ZnSiSb2 in I-42d by PBEsol → calculated band gap 0.5 eV
davemaoite (monocalcium silicate) in Pm-3m by LDA → calculated band gap 4.0 eV
GaAlAu$_{2}$Ba in Pmm2, 1:1 superlattice by rSCAN → calculated band gap 0.0 eV
ordered Sn$_{0.125}$Ge$_{0.125}$Si$_{0.75}$ in P222$_{1}$, 2:2 superlattice by HSE06 → calculated band gap 1.0 eV
rock-salt cadmium(II) telluride by MS2 → calculated band gap 0.0 eV [experimental value: CdTe (F-43m): band gap = 1.45 eV (298 K)]
AlNiMg$_{2}$ in P6$_{3}$/mmc by HSE06 → calculated band gap 0.0 eV
GaInZnCu$_{4}$Mn in P4/mmm, 1:1 superlattice by HISS → calculated band gap 0.0 eV
Ga$_{2}$AuPdZr$_{2}$ in P-6m2, 1:1 superlattice by LAK → calculated band gap 0.0 eV